DFT results

Task: estimate the PBEsol+D3(BJ) result for CuBiS2 [Pnma].
Answer: calculated band gap 0.52 eV
Measurements on it find a band gap of 1.65 eV (approximate value).

Q: What does PBEsol give for CaRh2P2 [I4/mmm]?
A: The calculated band gap is 0.00 eV.

Task: estimate the HSE06 result for HfTaNi4Si4 [Cmmm] (at 20 GPa).
Answer: calculated band gap 0.00 eV

Q: What does SOGGA give for AgPbP [R3m]?
A: The calculated band gap is 0.25 eV.

Q: What does HSE12s give for MnGaGe [P4/nmm]?
A: The calculated band gap is 0.00 eV.

Q: What does HSE06 give for CdHgZn₅O₇ [R3m]?
A: The calculated band gap is 0.94 eV.

Task: estimate the PBEsol+SOC result for TaPdNi2Ge2 [P4mm].
Answer: calculated band gap 0.00 eV

Q: What does HSE12s give for B₂AsSb [R3m]?
A: The calculated band gap is 1.19 eV.

Q: What does HSE06 give for KAgTiF₆ [P312]?
A: The calculated band gap is 4.62 eV.

Task: estimate the HSE06 result for Au₂AgSn₂ [P3m1].
Answer: calculated band gap 0.00 eV

Task: estimate the TM result for SrIn₂I₄ [C2/m] (1 GPa).
Answer: calculated band gap 2.09 eV

Task: estimate the DD-r²SCANH result for YLu₂F₃Br₆ [C2/m].
Answer: calculated band gap 6.50 eV

Task: estimate the DSH result for BeZn₇S₅Se₃ [P3m1].
Answer: calculated band gap 3.37 eV

Q: What does HSE06 give for NbCo₂Zn [Fm3̄m]?
A: The calculated band gap is 0.00 eV.

Q: What does HISS give for ordered LaTe₀.₅S₀.₅ [R3m] (lattice parameters set to Y₂TeS values)?
A: The calculated band gap is 0.00 eV.

Task: estimate the WC result for Ti₂Mo₂Cu [I4/mmm].
Answer: calculated band gap 0.00 eV

Q: What does HSE06 give for AcZn₂PAsN₃ [Cm]?
A: The calculated band gap is 1.93 eV.

Task: estimate the r2SCAN result for Sc₆In₃PN₂ [C2/m].
Answer: calculated band gap 0.00 eV

Q: What does vdW-DF3-opt2 give for Sc₂YGaN₄ [C2/m]?
A: The calculated band gap is 0.58 eV.

Q: What does GW (G₀W₀@r²SCAN) give for BePbS₂ [C2/m]?
A: The calculated band gap is 0.73 eV.

Q: What does evGW@r²SCAN give for nickel perrhenate [P3̄m1] (under biaxial strain of +3% in the (0001) plane)?
A: The calculated band gap is 6.34 eV.

Task: estimate the r2SCAN result for RbLiMgSe2 [I-4m2].
Answer: calculated band gap 3.20 eV

Task: estimate the r2SCAN result for Mg₂BeS₃ [Cc].
Answer: calculated band gap 3.87 eV

Q: What does HSE06 give for Na₂Li₂Cl₃Br [P4/mmm]?
A: The calculated band gap is 6.56 eV.

Q: What does PBEsol give for RbScZnBr6 [P312]?
A: The calculated band gap is 2.88 eV.

Q: What does AM05 give for γ-MoC [P-6m2] (-2% biaxial strain in the (0001) plane)?
A: The calculated band gap is 0.00 eV.
As measured, unstrained MoC (phase not stated) has a band gap of 0 eV (a metal, no gap).

Task: estimate the N12-SX result for Ag2GaBO4 [I-4] (+1.5% biaxial strain in the (001) plane).
Answer: calculated band gap 1.94 eV

Q: What does DD-r²SCANH give for H₆S₂IBr [R3m]?
A: The calculated band gap is 6.37 eV.

Task: estimate the r²SCAN0+SOC result for RbCdSbBr₃Cl₃ [P1] ([100] axis strained uniaxially by +1.6%).
Answer: calculated band gap 4.53 eV

Task: estimate the DSH result for ordered AlP₀.₅As₀.₅ [Pmc2₁] (uniaxially strained by +1.5% along [100], zero transverse strain).
Answer: calculated band gap 2.48 eV

Task: estimate the PBEsol result for ordered TiS₀.₅Se₁.₅ [Pm] ([100] axis strained uniaxially by +1.5%).
Answer: calculated band gap 0.00 eV

Task: estimate the MGGAC result for ScIn₂N₃ [P3m1] (under biaxial strain of +2% in the (0001) plane).
Answer: calculated band gap 1.09 eV